DFT results

SiMe3(NHSiMe3) adsorbed on fluorinated wurtzite ZnO(10-10), with 11.9 F per nm², coverage 0.50 × 10¹⁴ cm⁻², molecular state by r2SCAN+rVV10 (remark: the surface is metastable, as it has a lower form; a bond of the surface opens) => closest bonding distance of adsorbate N to surface Zn 2.02 angstrom, largest change in silicon-nitrogen bond length on adsorption 0.087 angstrom, largest change in silicon-carbon bond length on adsorption -0.016 angstrom, largest change in nitrogen-hydrogen bond length on adsorption 0.013 angstrom